Nb3HfO6 (No. 148), substitutional La on the Hf site, 1 in 4
functional: DFT-r2SCAN
remark: doubtful: two programs disagree under PBEsol
substitution energy E_sub: 1.77 eV

SnIn2Au4Sb(100) (No. 139), 14.0 Å film
functional: DFT-PBEsol
remark: doubtful
D(E) averaged from about 0.2 eV below to about 0.2 eV above EF: 0.473 states/eV per atom

ordered BaSe0.5Te0.5 (No. 123), neutral Ba vacancy (next to 4 Se and 2 Te), 32-atom cell
functional: DFT (LDA)
remark: doubtful: the moment doesn't fit the electron count, so bands are partly filled on this k-mesh
total spin magnetic moment of the cell: 1.764 μB
largest local spin magnetic moment μ_spin: 0.252 μB

InPdPtY (No. 186), neutral Pt vacancy, 32-atom cell
functional: DFT-HSE06
D(E) averaged from about 0.4 eV below to about 0.4 eV above EF: 0.458 states/eV per atom

4Hb-TaSe2, substitutional Te on the Se site (site 1 of 2), 1 in 24
functional: BEEF-vdW
D(E) averaged from about 0.4 eV below to about 0.4 eV above EF: 0.556 states/eV per atom

Sn3Ge2Si7 (No. 6), substitutional As on the Ge site (next to 3 Si and 1 Sn), 1 in 8
functional: DFT-r2SCAN
unit cell dimension a: 7.094 angstrom
unit-cell edge length b: 4.079 angstrom
cell parameter along the c axis: 9.879 angstrom
doped-site bond distance d_avg, averaged over the 4 nearest neighbours: 2.518 angstrom
lattice volume change on a per-atom basis: 0.211 %

SiO2(001) (No. 14), 12.3 Å film
functional: non-SCC DFTB (tight binding)
surface energy γ: 0.75 J/m²
observed: SiO2 (amorphous, fused silica): mean surface energy = 0.3 J/m² (approximate, solid-vapour)

CuI2O6 (No. 4), substitutional Mn on the Cu site, 1 in 4
functional: DFT-HSE06
calculated energy separation between the highest filled and lowest empty states: 2.155 eV
total spin magnetic moment of the cell: 8 μB
largest local spin magnetic moment μ_spin: 4.565 μB

InAsS3, Ti substituting for As in a sheet, 1 in 4
functional: DFT (LDA)
remark: doubtful
vacuum work function: 5.45 eV

Al4Pd2RhLa (No. 166), neutral La vacancy, 32-atom cell, from the pure elements
functional: DFT-PBEsol
E_f: 3.42 eV

ordered Mo0.5W2.5FeS4 (No. 1)
functional: DFT-r2SCAN
atomic volume: 17.0 Å3/atom

InTi5 (No. 189), neutral In antisite on the Ti site (next to 2 In and 10 Ti), 36-atom cell, In-rich
functional: PET-OMAD-S (machine-learned potential)
E_f: -0.42 eV